First-principles data

the Pt<sub>3</sub>Sn/Ru(0001) surface (T = 150 °C) was studied in RPBE energies in a Boltzmann average over cells with 0 to 3 CO, where its surface coverage of adsorbed CO equals 0.00 ML.
Within RPBE energies in a Boltzmann average over cells with 0 to 3 CO, Pt3Sn/Re/Pt(111) at −2% strain, 150 °C is found to have a surface coverage of adsorbed CO of 0.00 ML.
Within RPBE energies in a Boltzmann average over cells with 0 to 3 CO, the Pt<sub>3</sub>Sn/Ru/Pt(111) heterostructure subjected to −1.2% strain at T = 100 °C is found to have a surface coverage of adsorbed CO of 0.004 ML.
Within RPBE energies in a Boltzmann average over cells with 0 to 3 CO, Pt/Ni/Rh(111), 150 °C is found to have a surface coverage of adsorbed CO of 0.00 ML.